First-principles data

Compound; Symmetry; Method; Remark; net magnetic moment μ [μB/atom]; experiment
Ti5Mn4In; P4/mmm; r2SCAN meta-GGA; the magnetic order is undecided; 0.21; -
calcium lead titanium oxide CaPbTi₂O₆; R3; r2SCAN meta-GGA; -; 0.00; -
Co₃Ni₂ intermetallic; R3̄m; r2SCAN meta-GGA; -; 1.39; Co0.6Ni0.4 (alloy, Fm-3m): saturation moment per atom = 1.33 μB
strontium vanadium oxide SrV₂O₆; Pnma; r²SCAN+U; -; 0.00; -